{"compound": "tetragonal Pb5C4Ge", "space_group": "I-4m2, #119", "system": "(001) biaxial strain, ε = +1%", "method": "DFT-PBEsol", "remark": "without LO-TO splitting", "highest Γ-point phonon frequency [cm-1]": 499}
{"compound": "monoclinic ordered In0.25Ga0.25Al0.5P", "space_group": "Cm, #8", "system": "(001) biaxial strain, ε = -1.5%", "method": "DFT-r2SCAN", "remark": "without LO-TO splitting", "highest Γ-point phonon frequency [cm-1]": 456}
{"compound": "monoclinic Ca3Zn2P4", "space_group": "C2/m, #12", "method": "DFT-PBEsol", "remark": "without LO-TO splitting", "highest Γ-point phonon frequency [cm-1]": 419}
{"compound": "trigonal CaCo2O6", "space_group": "P-31m, #162", "method": "DFT-PBEsol", "remark": "without LO-TO splitting", "highest Γ-point phonon frequency [cm-1]": 672}
{"compound": "cubic ScCo2Sn", "space_group": "Fm-3m, #225", "system": "(001) biaxial strain, ε = +3%", "method": "PET-OMat-S (machine-learned potential)", "remark": "without LO-TO splitting", "highest Γ-point phonon frequency [cm-1]": 268}
{"compound": "Ti2HfVGe2", "space_group": "P-4m2", "method": "PET-MAD-S 1.6 (machine-learned potential)", "remark": "without LO-TO splitting", "highest Γ-point phonon frequency [cm-1]": 305}
{"compound": "tetragonal LaNiSn2Ge", "space_group": "I4mm, #107", "method": "DFT-PBEsol", "remark": "without LO-TO splitting", "highest Γ-point phonon frequency [cm-1]": 265}
{"compound": "α-ZnP2", "space_group": "P43212", "system": "-1.5% uniaxial strain along [001]", "method": "DFT-PBEsol", "remark": "without LO-TO splitting", "highest Γ-point phonon frequency [cm-1]": 478}
{"compound": "cubic Ba2RuZnO6", "space_group": "Fm-3m, #225", "system": "uniaxial [111] strain of -2%", "method": "CHGNet 0.3.0 (machine-learned potential)", "remark": "not the ground state; without LO-TO splitting", "highest Γ-point phonon frequency [cm-1]": 676}
{"compound": "trigonal Ge3S5Te", "space_group": "P31m, #157", "method": "r²SCAN+rVV10", "remark": "without LO-TO splitting", "highest Γ-point phonon frequency [cm-1]": 371}
{"compound": "Bi4Se4Br3Cl", "space_group": "Cm", "method": "PET-MAD-S 1.6+D3(BJ) (machine-learned potential)", "remark": "without LO-TO splitting", "highest Γ-point phonon frequency [cm-1]": 198}
{"compound": "L12 FePd3", "space_group": "Pm-3m", "method": "DFT-HSE06", "remark": "without LO-TO splitting", "highest Γ-point phonon frequency [cm-1]": 218}
{"compound": "monoclinic ordered HgS0.5Se0.25Te0.25", "space_group": "Cm, #8", "method": "DFT-r2SCAN", "remark": "without LO-TO splitting", "highest Γ-point phonon frequency [cm-1]": 317}
{"compound": "hexagonal Ca3SeC3", "space_group": "P-6m2, #187", "method": "SG4", "remark": "without LO-TO splitting", "highest Γ-point phonon frequency [cm-1]": 1727}
{"compound": "CdSe", "space_group": "P42/mnm", "system": "+3.6% shear strain between [110] and [001]", "method": "bond-order (force field)", "remark": "without LO-TO splitting", "highest Γ-point phonon frequency [cm-1]": 242}
{"compound": "Pb2HfGeN4", "space_group": "Cm", "system": "on the lattice of Sn2HfGeN4", "method": "SevenNet-0 (machine-learned potential)", "remark": "without LO-TO splitting", "highest Γ-point phonon frequency [cm-1]": 757}